DFT results

Formula, Space group, System, Functional, Result
AgCuSn5Te7, P1, (-112) surface, r2SCAN meta-GGA, surface energy σ 0.21 J/m²
IrReRu2, "Cmcm, #63", -, r2SCAN meta-GGA, mass density 17.36 g cm⁻³; decomposition energy (negative if stable) -28 meV per atom; E_coh per atom 7.01 eV atom⁻¹; D(E_F) 0.51 per eV per atom
Al2GaGeIr4Rb, "I4mm, #107", -, r2SCAN+rVV10, mean atomic volume 17.4 Å^3/atom
rutile-type iron dioxide, -, -, r2SCAN meta-GGA, magnetization M 0.00 Bohr magnetons per atom